Calculated properties

Within rev-vdW-DF2, an ordered monolayer of the amine C10H6F17N (R-NH2 → RNH2*, R = 1H,1H,2H,2H-perfluorodecyl) on clean W(110) single-crystal surface (molecules packed at 2.83 per nm², 1 to a cell) (remark: this kind of calculation missed its lab check; such tilts were far too large) is found to have an angle between the chain axis and the surface normal of 48 degrees.
The reaction N-H* + Hf(OtBu)4 → N-Hf(OtBu)3* + tBuOH (Hf(OtBu)4 = tetrakis(tert-butoxo)hafnium) on AlN(0001) with three NH₂ and one NH₃ per four surface Al atoms (supercell area of 1.00 nm²) was studied in ωB97M-V//r2SCAN+rVV10 (remark: not checked against measurements; the polar slab has an unscreened field), where its reaction energy from the separated reactants to the adsorbed products equals -0.28 eV, its reaction energy between isolated reactants and isolated products equals 0.17 eV, its net reaction energy with reactants and products at infinite separation and the surface annealed equals -1.53 eV and its product desorption energy equals 0.45 eV.
SiH₂I₂(a) → SiH₂I(a) + I(a) on CoSi(100)-Co/Si was studied in harmonic transition-state theory on r2SCAN+rVV10//rev-vdW-DF2 (remark: the same calculation in rev-vdW-DF2 missed its lab check on barriers; an adsorbate has partly split; it probably has a faster way to split; the slab's lower magnetic state isn't used), where its log10(k_1/s⁻¹), forward step, T = 200 °C equals 10.7, its log10(k_1/s⁻¹), forward step, T = 300 °C equals 11.0 and its log10(k_1/s⁻¹), forward step, T = 400 °C equals 11.2.
WF6 adsorbed on a full inhibitor layer of acetylacetone (enol) (bound by Hacac → C5H7O2* + ½ H2; 3.4 per nm²), less one molecule per cell, on bare TiN(100) (1.78 nm² cell) was studied in transition-state theory on rev-vdW-DF2//r2SCAN+rVV10 (remark: not checked against measurements; it binds more strongly between the inhibitors; its electronic state is in doubt; the adsorbed precursor is ionized, so this holds only at about one per cell; with estimated vibrations), where its Arrhenius desorption activation energy of the intact molecule at 400 °C equals 0.87 eV, its log10 of the molecular desorption rate constant in s⁻¹ at 250 °C equals 7.1, its log10 of the molecular desorption rate constant in s⁻¹ at 400 °C equals 9.0 and its log10 of the molecular desorption rate constant in s⁻¹ at 550 °C equals 10.1.
Interstitial H next to interstitial O in zinc-blende SiGe (space group F-43m) (an ordered alloy, charge -1, Cs symmetry, atom: the defect's O, with 1 Si and 1 Ge as neighbours) was studied in r²SCAN, where its on-site force constant along the stiffest axis (all other atoms fixed) equals 36.9 eV/Å², its on-site force constant along the intermediate principal axis (all other atoms fixed) equals 13.6 eV/Å² and its on-site IFC (softest axis, other atoms fixed) equals 1.42 eV/Å².
Within r²SCAN, vacancy-assisted Hf migration in Cu (space group Fm3̄m) (occupying the Cu lattice site, associated with a missing Cu atom) is found to have a net Bader charge of the Hf atom in the transition state of 1.61 e, a Hf magnetic moment at the saddle point of 0.0 Bohr magnetons, a relaxation volume ΔV_rel at the transition state of 7.6 Å3 and a shortest Hf-Cu interatomic distance at the saddle point of 2.56 Å.
The point defect N(C) in cubic diamond (C) (most stable configuration of each charge state) was studied in r²SCAN, where its ΔV_rel (q = -1, E_F = E_V) equals 2.4 Å3, its relaxation volume for q = -1, E_F at the CBM equals 1.6 Å3, its linear strain dependence of the formation energy under in-plane biaxial tension on (001), defect charge -1, Fermi level pinned at the valence band edge equals -122 meV/%, its strain derivative of the defect formation energy for uniaxial stress along [110] (tensile strain positive), charge state -1, E_F at the VBM, minimum over defect orientations equals -175 meV/% and its upper limit over orientations of the formation energy vs. tensile strain slope, uniaxial stress along [110], charge -1, Fermi energy at the valence band edge equals 54 meV/%.
Within rev-vdW-DF2, substrate-free 1L-InSe with one adsorbed Cu atom (remark: the same atoms are lower as another defect; not checked against measurements) is found to have a formation energy for charge state q = 0, with μ_Cu from face-centered cubic Cu of 2.02 eV.
Within scalar-relativistic MP2, a pair of neutral Ge and Xe atoms in vacuum (lowest electronic state found, head-on collision, vs. center-of-mass energy) (remark: not checked against measurements) is found to have a classical turning point at 1 eV of 2.374 Å, a classical turning point at 3 eV of 2.117 Å, a classical turning point at 10 eV of 1.802 Å, a classical turning point at 30 eV of 1.501 Å, a classical turning point at 100 eV of 1.173 Å and a classical turning point at 300 eV of 0.911 Å.
The Va(Sn)–Hᵢ center in rutile SnO₂ (q = -3) was studied in r²SCAN (remark: such values missed their lab check, which had only other elements), where its Sn 3d binding energy shift relative to defect-free bulk in the initial-state approximation (single atom 2.8 Å from the defect centre) equals -1.15 eV, its Sn 3d binding energy shift relative to defect-free bulk in the initial-state approximation (single atom 3.2 Å from the defect centre) equals -0.73 eV, its initial-state ΔE_B(Sn 3d), defective minus perfect crystal, for a single atom 3.5 Å from the defect centre (lower signed value of 2 site types there) equals -1.63 eV, its initial-state Sn 3d core-level shift (CLS, binding-energy scale) from pristine bulk for one atom in the shell 3.5 Å from the defect center, higher in value of the shell's 2 site classes equals -1.15 eV, its Sn 3d binding energy shift relative to defect-free bulk in the initial-state approximation (single atom 3.6 Å from the defect centre) equals -1.14 eV and its Sn 3d binding energy shift relative to defect-free bulk in the initial-state approximation (single atom 3.9 Å from the defect centre) equals -1.15 eV.
Within LDA, Lu-substituted wurtzite AlN (16.7% cation-site substitution) ((0001) growth plane, +3% biaxial strain, disorder represented by a single quasi-random Al₄₀Lu₈N₄₈ supercell) (remark: not checked against measurements) is found to have an open-circuit LA velocity along c, v_L^D of 7.66 km s⁻¹.
The point defect Se(O) in anatase TiO₂ (space group I4₁/amd) was studied in HSE06 (remark: an unsure finite-size correction; the host's gap is unsure), where its ε(6+/2+) − E_v equals 2.54 eV and its E_c − ε(6+/2+) equals 1.14 eV.
the dissociation of CH₂OH* into CHOH* and H* on Si-terminated hexagonal MoSi₂(101̄1) was studied in rev-vdW-DF2 (remark: this method missed its lab check; the surface itself rearranges), where its intrinsic activation energy of the surface step, from the adsorbed reactant equals 0.96 eV.
Ga₀.₇₅Sc₀.₂₅N:Al (25 cat%), layered hexagonal structure with the layers fixed flat (zero pressure, one Ga₂₄Sc₁₂Al₁₂N₄₈ SQS) was studied in PBEsol (remark: not checked against measurements), where its E − E_wz equals 196.9 meV per formula unit.
a single Rh adatom at an A step (with a square microfacet), with Ru in every second site of its edge, of Rh(111) was studied in transition-state theory on PBEsol (remark: the same calculation in r2SCAN+rVV10 missed its lab check on barriers; the added element's arrangement is assumed), where its k_hop,down per path (T = 25 °C) equals 250 s⁻¹, its k_hop,down per path (T = 100 °C) equals 25000 s⁻¹, its k_hop,down per path (T = 250 °C) equals 4.9e+06 s⁻¹ and its k_hop,down per path (T = 400 °C) equals 8.9e+07 s⁻¹.
Within HSE06, Al on Ti's site in a stack of monoclinic ZrO2(010) between TiN(001) electrodes with 5.5 more O per nm² (1.0 Å from the electrode's outer plane at interface 1, at a site bonded to 5 N + 1 O, 9.2×10¹³ per cm²) (remark: one site in one model; the defect moves or rebonds away from this site) is found to have a net atomic charge of Al from Bader analysis of 2.52 e.